Calculated properties

rev-vdW-DF2 predicts that NO adsorbed on Ru(0001) precovered with 0.6 cymene per nm² (1.59 nm² cell, cymene: p-cymene) has a net Bader charge on the adsorbate of -0.73 e, a work function change on adsorption of 0.19 eV and a highest harmonic wavenumber of the adsorbate of 1354 cm-1.
rev-vdW-DF2 predicts that NH3/Ir(211) with 1.6 acac nm⁻² preadsorbed (1.82 nm² cell, acac: acetylacetonate) (remark: the layer rearranges into a lower form than its reference; the search may have missed a lower arrangement of the layer) has a net Bader charge on the adsorbate of 0.23 e, a work function change on adsorption of -0.30 eV and a highest harmonic wavenumber of the adsorbate of 3441 cm-1.
rev-vdW-DF2 predicts that atomic oxygen adsorbed on rhodium (111) with fluorine preadsorbed at 11.9 atoms/nm² (1.01 nm² surface supercell) has a net Bader charge on the adsorbate of -0.62 e, a work function change on adsorption of 0.20 eV and a highest harmonic wavenumber of the adsorbate of 516 cm-1.
r²SCAN+rVV10 predicts that Mo(C6H6)2 on Si(100)(2×1) with a single OH and a single H on each dimer, the OH groups aligned on one side of the row (molecularly adsorbed at 0.85 per nm²) (remark: the surface is metastable, as it has a lower form) has a net Bader charge on the adsorbate of 0.10 e and a vacuum level shift on adsorption of -0.68 eV.